Calculated properties

Calculations on AuGaS₃Zn [Cm] with r2SCAN+rVV10 yield a total magnetic moment per atom of 0.00 μB per atom.
With r2SCAN with the coupling to phonons, we obtain for Ca5Al9 [R-3m] a γ (r2SCAN) of 19.09 mJ/(mol K²).
Calculations on MgCr2O4 [Fd-3m] with r²SCAN yield a shear elastic modulus of 75 GPa and a Young's modulus E of 198 GPa.
With a fit to the RPA's screening (on r2SCAN's bands), we obtain for B₂BaHfO₆ [R-3c] an inverse screening length μ of 1.40 Å⁻¹.
Calculations on A-site-ordered perovskite YCu3Mn4O12 [Im-3] with r2SCAN+U yield a phonon mean free path at 50% cumulative lattice thermal conductivity at 300 K (BTE, r2SCAN+U) of 51.8 nm and a Γ_4ph/Γ_total of heat-carrying phonons at 300 K (r2SCAN+U, BTE) of 3.0 %.
Calculations on N₃SrW [P2₁/c] with r2SCAN+rVV10 yield a shear elastic modulus of 46 GPa and a Young's modulus E of 118 GPa.
With r²SCAN, we obtain for InN₄PZn₂ [Pmn2₁] an average volume per atom of 11.5 Å3/atom.
With HSE, we obtain for ordered MgSe₀.₅S₀.₅ [R-3m] a computed direct gap E_g^dir of 3.74 eV.
Calculations on HgNb2Te4 [P3m1] with r2SCAN+rVV10 yield a ρ_calc of 7.30 g/cm³, a crystal binding energy relative to isolated atoms of 3.90 eV atom⁻¹ and a DOS at E_F of 0.21 per eV per atom.
With Boltzmann equation in the hybrid HSE06, with O's mass set to 89, we obtain for O₄Y₂ [C2/m] (temperature: 300, mass of: O, mass: 89.0) a wave-like tunneling fraction of κ_L at 300 K from the HSE06 Boltzmann transport equation with one element's atomic mass altered of 1.81 %, a four-phonon scattering fraction for heat-carrying phonons at 300 K (BTE, HSE06, one element's mass changed) of 5.3 %, a MFP above which phonons carry half of the heat at 300 K (HSE06 Boltzmann transport, mass of one element altered) of 24.2 nm, a κ_L along a at 300 K (HSE06 BTE, one element's mass changed) of 10.17 W m⁻¹ K⁻¹, a κ_L along b at 300 K (BTE, HSE06, one element's mass modified) of 9.41 W m⁻¹ K⁻¹ and a HSE06 phonon thermal conductivity in the c direction at 300 K from the Boltzmann transport equation with the mass of one atomic species changed of 10.21 W m⁻¹ K⁻¹.
With r²SCAN, we obtain for stannite Cu2ZnSiTe4 [I-42m] (temperature: 300, grain: 1) a lattice thermal conductivity along the most conductive direction at 300 K (BTE, r2SCAN) of 9.28 W m⁻¹ K⁻¹, a directionally averaged lattice thermal conductivity κ_l at 300 K for a monoisotopic composition (Peierls–Boltzmann equation, r2SCAN) of 8.87 W m⁻¹ K⁻¹, a 4-phonon to total scattering rate ratio for heat-carrying modes (phonon BTE, r2SCAN, 300 K) of 15.1 %, a mean free path above which phonons carry half of the heat at 300 K (Boltzmann transport, r²SCAN) of 144.0 nm, a BTE-calculated LTC along the a axis at 300 K using r2SCAN of 9.28 W m⁻¹ K⁻¹ and a κ_L along b at 300 K (r2SCAN, phonon BTE) of 9.28 W m⁻¹ K⁻¹.
With r²SCAN, we obtain for As₄Ba₃Pt₄ [Immm] a total magnetic moment per atom of 0.00 μB per atom.
Calculations on SbSiTe₃ [R-3] with r²SCAN yield an electronic part of the relative permittivity at the r²SCAN level of 13.73.
Calculations on C₂H₅N₃S₂ [P2₁/c] with TASK yield a computed smallest vertical gap minus fundamental gap at the TASK level of 0.00 eV.
With r²SCAN, we obtain for CdN₂Si [Pna2₁] a ρ_calc of 5.90 g/cm³, an E_hull (compound itself excluded from the hull) of 17 meV per atom and a crystal binding energy relative to isolated atoms of 4.56 eV atom⁻¹.
Calculations on CdMg₂Se₃ [Cc] (gap: G0W0, wavelength: 193, period: 100, width: 30, height: 150) with r2SCAN with the gap of G0W0 from r2SCAN, with independent particles yield a film refractive index at 193 nm of 2.81 and an extinction coefficient κ of the film at a wavelength of 193 nm of 1.13.